Simulation summary

CaAl2HfO6 (space group Imm2) / PBE / harmonic mean of the directional hole effective masses: 1.191 m0